{"formula": "molybdenum manganese boride (MoMn2B4)", "sg": "Immm", "case": "(112) slab", "xc": "RPBE", "remark": "on (112), next to B, Mn and Mo", "dissociative chemisorption energy of H2 with fragments on neighbouring sites at the RPBE level [eV]": -0.14}
{"formula": "intermetallic Ta2NbAu2", "sg": "I4/mmm", "case": "(001) slab", "xc": "RPBE", "remark": "on (001), next to Au and Ta", "dissociative chemisorption energy of H2 with fragments on neighbouring sites at the RPBE level [eV]": 0.00}
{"formula": "Cu3O2(BO3)", "sg": "P21/c", "case": "(100) surface", "xc": "RPBE", "remark": "on (100), next to Cu and O", "dissociative chemisorption energy of H2 with fragments on neighbouring sites at the RPBE level [eV]": -1.38}
{"formula": "intermetallic Mg7Pd2Ga2", "sg": "C2/m", "case": "(11-1) slab", "xc": "RPBE", "remark": "on (11−1), next to Mg and Pd", "dissociative chemisorption energy of H2 with fragments on neighbouring sites at the RPBE level [eV]": -0.29}